Calculated properties

compound  space group  case  functional  remark  E_vac − E_VBM [eV]
SrSeO4  I41/a  (001) surface, 12.1 Å film  rSCAN  -  7.61
BaVSn2F8  P-1  (010) surface, 11.0 Å film  PBEsol  -  2.84
Ca2CdSb2  Pnma  (010) surface, 9.2 Å film  SG4  -  3.92
ScAlN2  P4/nmm  (110) surface plane, 10.8 Å slab  HSE06  -  4.28
NaLiO2  P63/mmc  (11-20) surface plane, 6.6 Å slab  r2SCAN  -  3.86
HfTeSe4  C2/m  two-dimensional structure, 1 monolayer  r2SCAN  -  5.80
CdHg2SeTe2  Cmc21  (100) surface plane, 13.5 Å slab  PBEsol  -  5.20
chalcopyrite AgInSe2  I-42d  (110) surface, 4.3 Å film  HSE06  -  6.52
Zn6S5Se  C2  (100) surface plane, 11.5 Å slab  PBEsol  -  5.92
Ba2CdSb2  Cmc21  (100) surface plane, 7.3 Å slab  LDA  -  3.71
Cd4ZnS4Se  Imm2  (010) surface plane, 4.1 Å slab  r2SCAN  -  6.02
Sb3AsS6  -  Se substituting for S (site 4 of 6) in a sheet, 1 in 18  r2SCAN  doubtful: it relaxed to a cell whose proportions differ from the given one's by over 8%  5.79
BaHgAsF  P4/nmm  (100) surface plane, 4.4 Å slab  PBEsol  -  3.86
CaCu2GeSe4  I-42m  (100) surface plane, 9.1 Å slab  PBEsol  -  4.76
K2PbSnAs2  P3m1  (11-20) surface, 6.3 Å film  BLYP  -  3.19
In3Ga2As5  C2  (100) surface, 9.4 Å film  PBEsol  doubtful: the cells may differ in a second way, such as a distortion that only some of them made, so their differences needn't come from the stated change  5.03